1. Ca2Mg2Al15 (space group R-3m): DFT (r2SCAN) smallest aluminum–aluminum separation d$_{min}$ 2.72 Å, first-neighbor distance r(Mg–Al) 2.87 Å, first-neighbor distance r(Ca–Al) 3.28 Å
2. Au$_2$PdIrBa$_6$ (space group No. 146): DFT (r2SCAN) enthalpy of formation -0.48 eV atom⁻¹
3. Ta$_2$ScC$_3$ (space group No. 71): DFT (r2SCAN) reflection dip wavelength λ$_{dip}$ 660 nm, reflectance at the local minimum of the reflection spectrum 30 %
4. SnGaAgSe$_4$ (space group No. 82): r2SCAN+rVV10 stiffness matrix element C$_{16}$ -0.4 GPa
5. SnCu$_2$SrSe$_4$ (space group No. 23): r2SCAN+rVV10 magnitude of the Cu quadrupole coupling constant 41.2 MHz, frequency of the uppermost Cu NQR line 20.7 MHz, electric field gradient V$_{zz}$ at Sn 0.43 ×10²¹ V/m², EFG asymmetry parameter η at the Sn site 0.30, electric field gradient V$_{zz}$ at Se 26.6 ×10²¹ V/m², EFG asymmetry parameter η at the Se site 0.52
6. AgCoPaO4 (space group Imma): r2SCAN+U electron effective mass along the b axis 0.96 m0, effective electron mass in the c direction 1.5 m0, conduction-band effective mass along a 1.6 m0
7. Zn$_8$Ni$_3$Sc$_3$ (space group No. 71): DFT (r2SCAN) ħω_p 3.76 eV, root-mean-square Fermi velocity 3.88 ×10⁵ m/s, electrical resistivity times electron MFP 14.6 ×10⁻¹⁶ Ω m², lowest Drude plasma frequency 2.91 eV, maximum plasma energy ħω_p 4.63 eV, product of resistivity and electron mean free path along the most favourable axis 9.82 ×10⁻¹⁶ Ω m²
8. Na3Y2ScTe6 (space group C2/m): r2SCAN+rVV10 electric field gradient V$_{zz}$ at Y -0.103 ×10²¹ V/m², EFG asymmetry parameter η at the Y site 0.67, electric field gradient V$_{zz}$ at Sc -0.44 ×10²¹ V/m², EFG asymmetry parameter η at the Sc site 0.16, magnitude of the Sc quadrupole coupling constant 2.33 MHz, frequency of the uppermost Sc NQR line 0.499 MHz
9. InGe$_2$SbTe$_5$ (space group No. 156): r2SCAN+rVV10 electric field gradient V$_{zz}$ at In 2.43 ×10²¹ V/m², EFG asymmetry parameter η at the In site 0.00, magnitude of the In quadrupole coupling constant 45.4 MHz, frequency of the uppermost In NQR line 7.57 MHz, electric field gradient V$_{zz}$ at Sb 2.25 ×10²¹ V/m², EFG asymmetry parameter η at the Sb site 0.00
10. Ag$_4$Pd$_5$Mg (space group No. 123): DFT (r2SCAN) stiffness matrix element C$_{11}$ 140 GPa, stiffness matrix element C$_{12}$ 122 GPa, stiffness matrix element C$_{13}$ 127 GPa, stiffness matrix element C$_{33}$ 141 GPa, stiffness matrix element C$_{44}$ 84.2 GPa, stiffness matrix element C$_{66}$ 80.6 GPa
11. SnAlPt$_2$Sr (space group No. 129): DFT (r2SCAN) real relative permittivity (n² − k²) at 633 nm -8.3, optical dielectric constant (imaginary part, 633 nm) 8.7
12. PbBiS2F (space group P4/nmm): r2SCAN+rVV10 first-neighbor distance r(Bi–S) 2.49 Å, first-neighbor distance r(Pb–F) 2.53 Å